formula, symmetry, theory, result, observed
orthorhombic Hf4AuAl3, "Pmm2, #25", DFT (r2SCAN), stiffness coefficient c44 78.4 GPa; stiffness coefficient c55 64.8 GPa; stiffness coefficient c66 120 GPa, -
BiMgF6, P-31c, DFT (r2SCAN), unsigned quadrupole coupling constant (QCC) of Mg 1.74 MHz; highest ν_NQR(Mg) 0.521 MHz; fluorine electric field gradient (Vzz) 12.8 ×10²¹ V/m²; asymmetry parameter of the electric field gradient at F 0.16, -
hexagonal LaMg3, "P6_3/mmc, #194", DFT (r2SCAN), enthalpy of formation -0.09 eV/atom, LaMg3 (Fm-3m): formation enthalpy -12.9 kcal/mol (298 K)
tetragonal Sr2Ag3InGe4, "P-4m2, #115", DFT (r2SCAN), reflectivity (450 nm) 48 %; reflectivity (550 nm) 47 %; reflectivity (633 nm) 45 %; reflectivity (650 nm) 46 %, -
tetragonal ScCo2NiC, "P4/mmm, #123", DFT (r2SCAN), theoretical energy band gap 0.00 eV, -
MnB12H12, C2/m, r²SCAN+rVV10, in-plane electron effective mass 4.0 m₀; electron DOS effective mass 3.2 m₀; effective density of states for electrons at T = 300 K 1.5e+20 cm⁻³; energy separation to the next conduction band of the same spin 0.00 eV; effective mass of holes 8.6 m₀; effective mass of holes within the layers 5.9 m₀, -
ZrAuZn3, P21/m, DFT (r2SCAN), CIELAB lightness L* 75; color coordinate a* 3; CIE 1976 b* coordinate -1; C* 4, -
orthorhombic Y2CoNiGa4, "Amm2, #38", DFT (r2SCAN), unsigned quadrupole coupling constant (QCC) of Ni 12.0 MHz; highest ν_NQR(Ni) 6.13 MHz, -
Ir2InB, Imm2, DFT (r2SCAN), V/N 14.2 Å^3/atom, -
triclinic Ge3Si13, "P1, #1", DFT (r2SCAN), stiffness coefficient c24 -6.7 GPa; stiffness coefficient c25 7.0 GPa; stiffness coefficient c26 13.0 GPa; stiffness coefficient c34 9.9 GPa; stiffness coefficient c35 5.3 GPa; stiffness coefficient c36 -7.9 GPa, -
Sc4NiPt3, Pmmm, DFT (r2SCAN), C_abs/V of a small sphere in water (400–700 nm) 29 μm²/μm³; C_abs/V of a small sphere in water (700–1350 nm) 6.5 μm²/μm³, -
tetragonal La2Rh4PtSn3, "P-4m2, #115", DFT (r2SCAN), bandgap calculated with spin–orbit coupling (SOC) 0.00 eV, -